First-principles data

Task: estimate the r2SCAN result for CoNi₄Zn₃ in P4/mmm.
Answer: mean Bader basin volume V_Bader of Co 10.7 Å³, mean Bader basin volume V_Bader of Ni 11.7 Å³ and mean Bader basin volume V_Bader of Zn 11.1 Å³

Task: estimate the r2SCAN+rVV10 result for C₄H₁₀N₄Na₂O₇ in P1̄.
Answer: mean Bader basin volume V_Bader of Na 8.7 Å³, mean Bader basin volume V_Bader of C 7.7 Å³, mean Bader basin volume V_Bader of O 16.7 Å³, mean Bader basin volume V_Bader of N 9.4 Å³ and mean Bader basin volume V_Bader of H 4.3 Å³

Task: estimate the r2SCAN+rVV10 result for silicon(IV) sulfide (SiS₂) in C2.
Answer: mean Bader basin volume V_Bader of Si 5.9 Å³ and mean Bader basin volume V_Bader of S 32.4 Å³

Q: What does r2SCAN give for Mo₆TaV in Cmmm?
A: The mean Bader basin volume V_Bader of Ta is 14.9 Å³, the mean Bader basin volume V_Bader of V is 10.9 Å³ and the mean Bader basin volume V_Bader of Mo is 16.5 Å³.

Task: estimate the r2SCAN+rVV10 result for palladium(II) fluorosulfate (PdS₂O₆F₂) in P3̄.
Answer: mean Bader basin volume V_Bader of Pd 14.3 Å³, mean Bader basin volume V_Bader of S 3.7 Å³, mean Bader basin volume V_Bader of O 15.1 Å³ and mean Bader basin volume V_Bader of F 14.8 Å³

Q: What does r2SCAN+rVV10 give for BrClInTl in R3m?
A: The mean Bader basin volume V_Bader of Tl is 32.5 Å³, the mean Bader basin volume V_Bader of In is 30.3 Å³, the mean Bader basin volume V_Bader of Br is 37.4 Å³ and the mean Bader basin volume V_Bader of Cl is 32.7 Å³.

Q: What does r2SCAN give for MnRh₄Zn₂Zr in P4/mmm?
A: The mean Bader basin volume V_Bader of Zr is 11.9 Å³, the mean Bader basin volume V_Bader of Mn is 10.4 Å³, the mean Bader basin volume V_Bader of Rh is 17.6 Å³ and the mean Bader basin volume V_Bader of Zn is 11.4 Å³.

Q: What does r2SCAN give for CuS₄TaV in Imma?
A: The mean Bader basin volume V_Bader of Cu is 13.3 Å³, the mean Bader basin volume V_Bader of Ta is 12.3 Å³, the mean Bader basin volume V_Bader of V is 10.1 Å³ and the mean Bader basin volume V_Bader of S is 22.4 Å³.